Simulation summary

Compound  Case  Method  Remark  Result
N-vacancy defect near the interface between Si3N4 and GaN(1-100)  z = 1.3 Å into a-Si3N4 (z = 0 at interface 2), bonding neighbors: 3 Si  TASK  one site in one model; a metastable level in HSE06; the defect moves or rebonds away from this site; not converged with the cell's size; the same calculation in HSE06 missed its lab check  E(+3/+2) − E_V, with E_V of GaN 1.68 eV; E(+2/+1) − E_V, with E_V of GaN 1.43 eV
C on Ga's site with added H near the interface of Al2O3 on GaN(0001)  3.3 Å deep in GaN, interface 1, Ga-face (0001) GaN/Al2O3  r2SCAN  one site in one model; a metastable level in HSE06; the passivant doesn't stay bonded at the defect; includes a wider rearrangement of the stack; involves a charge at which the stack's own anions bond to each other; the same calculation in HSE06 missed its lab check  E(+4/+3) − E_V, with E_V of GaN 1.06 eV
O-vacancy defect near the interface between HfO2 and GaN(0001)  a-HfO2/GaN(000-1) N-face, interface 2, 1.5 Å into the a-HfO2, site bonded to 3 Hf  HISS  one site in one model; one charge is only metastable; the defect moves or rebonds away from this site; the same calculation in HSE06 missed its lab check  E(0/-1) − E_V, with E_V of GaN 4.20 eV
N-vacancy–2H complex near the interface of a SiO2 overlayer on the polar GaN faces  1.3 Å deep in GaN, interface 1, Ga-face (0001) GaN/SiO2  TASK  one site in one model; a metastable level in HSE06; the passivant doesn't stay bonded at the defect; the defect moves or rebonds away from this site; includes a wider rearrangement of the stack; its depth differs with its charge; the same calculation in HSE06 missed its lab check  E(+5/+4) − E_V, with E_V of GaN 0.88 eV; E(+4/+3) − E_V, with E_V of GaN 1.21 eV; E(+3/+2) − E_V, with E_V of GaN 1.19 eV; E(+2/+1) − E_V, with E_V of GaN 0.16 eV
an N vacancy near the interface of pseudomorphic Al0.5Ga0.5N on GaN(0001)  1.6 Å into the GaN from interface 1, the Ga face, (0001), of GaN against Al0.5Ga0.5N, at a site bonded to 4 Ga  TASK  one site in one model; one charge is only metastable; the same calculation in HSE06 missed its lab check  E(+3/+1) − E_V, with E_V of GaN -0.07 eV; E(+2/+1) − E_V, with E_V of GaN -0.14 eV